Simulation summary

Formula & Case & Theory & Remark & Thermodynamic threshold (T = 0 K) [eV] \\
\hline
the gas-phase ion-pair formation e⁻ + CClI → CI⁺ + Cl⁻ + e⁻ & - & r2SCAN-D4//ωB97X-D3(BJ) & not checked against measurements & 8.59 \\
gas-phase dissociative ionization e⁻ + Li(Me-amd) → Li⁺ + Me-amd + 2 e⁻ & Me-amd: N,N'-dimethylacetamidinato & r2SCAN-D4//ωB97X-D3(BJ) & not checked against measurements & 8.92 \\
the gas-phase ion-pair formation e⁻ + HOCH2CH2OH → HOCHCH2OH⁺ + H⁻ + e⁻ & parent molecule: ethylene glycol & r2SCAN-D4//ωB97X-D3(BJ) & not checked against measurements & 9.81 \\
gas-phase dissociative electron attachment e⁻ + ZnEt(OH) → ZnEt⁻ + OH & - & B2GP-PLYP-D3(BJ)//ωB97X-D3(BJ) & not checked against measurements & 3.58 \\
the gas-phase dissociative ionization e⁻ + TeH(CF3) → Te(CF3) + H⁺ + 2 e⁻ & - & PBE0-D3(BJ)//ωB97X-D3(BJ) & not checked against measurements & 16.32 \\
gas-phase ion-pair formation e⁻ + Ru(dmbd)(CO)2 → Ru(dmbd)(CO)⁻ + CO⁺ + e⁻ & dmbd: 2,3-dimethylbutadiene & ωB97M-V//ωB97X-D3(BJ) & not checked against measurements & 15.27 \\
the gas-phase dissociative electron attachment e⁻ + Ti(NMe2)2(OH)2 → Ti(NMe2)(OH)2 + NMe2⁻ & - & B2GP-PLYP-D3(BJ)//ωB97X-D3(BJ) & not checked against measurements & 2.78 \\
Br-loss channel forming CHI2⁻ in DEA to gaseous CHBrI2 & - & PBE0-D3(BJ)//ωB97X-D3(BJ) & not checked against measurements & 0.66 \\
gas-phase dissociative electron attachment e⁻ + IrCp(NH3) → IrCp⁻ + NH3 & - & ωB97M-V//ωB97X-D3(BJ) & not checked against measurements & 0.50 \\
gas-phase dissociative ionization e⁻ + Et2S2 → CH3CH2SSCH2 + CH3⁺ + 2 e⁻ & parent molecule: diethyl disulfide & r2SCAN-D4//ωB97X-D3(BJ) & not checked against measurements & 13.35 \\
the gas-phase dissociative electron attachment e⁻ + MeCpH → C6H7⁻ (SMILES [CH2]C1=CC=CC1) + H & parent molecule: 1-methylcyclopentadiene & r2SCAN-D4//ωB97X-D3(BJ) & not checked against measurements & 2.75 \\
gas-phase dissociative ionization e⁻ + ZnMe2(PH3) → ZnMe2⁺ + PH3 + 2 e⁻ & - & r2SCAN-D4//ωB97X-D3(BJ) & not checked against measurements & 8.83 \\
dipolar dissociation (DD) channel e⁻ + ZrCl3(O2CH) → [O2CH]⁻ + [ZrCl3]⁺ + e⁻ (gas phase) & - & r2SCAN-D4//ωB97X-D3(BJ) & not checked against measurements & 9.57 \\
reaction SnF2Cl2(g) + e⁻ → SnF2Cl(g) + Cl⁻(g) & - & CCSD(T)//ωB97X-D3(BJ) & not checked against measurements & 0.10 \\
gas-phase dissociative ionization e⁻ + MgEt(OH) → Mg(OH)⁺ + C2H5 + 2 e⁻ & - & CCSD(T)//ωB97X-D3(BJ) & not checked against measurements & 9.83 \\
gas-phase dissociative ionization e⁻ + SiCpCl3 → SiCl3⁺ + Cp + 2 e⁻ & - & PBE0-D3(BJ)//ωB97X-D3(BJ) & not checked against measurements & 11.01 \\